First-principles data

GGA-PBEsol predicts that La5Si5I3 (#12) ((001) in-plane biaxial strain of -1%) has a unit cell dimension a of 23.60 angstrom, a b-axis lattice constant of 4.156 angstrom, a c of 15.79 angstrom, a ρ_calc of 5.560 g/cm3, an average distance from each atom to its closest neighbor of 2.844 angstrom and a shortest center-to-vertex distance in the Si coordination polyhedron of 2.354 angstrom. GGA-PBEsol gives BaPbRu2O6 (barium lead ruthenium oxide) (#123) (remark: doubtful) a net magnetic moment μ of 0.36 μB per atom. PET-OMAD-S (machine-learned potential) gives ordered Hf0.25Ti0.75O2 (#3) (+2.25% equibiaxial strain in (001), other strain components zero) an E_strain of 14.49 meV per atom and a mean in-plane normal stress in the tension-positive convention of 9.221 GPa. PET-OMAD-S+D3(BJ) (machine-learned potential) predicts that ordered Mo0.75W0.25S2 (#44) ((010) in-plane biaxial strain of +1%) has a volume of 16.6 Å³ per atom.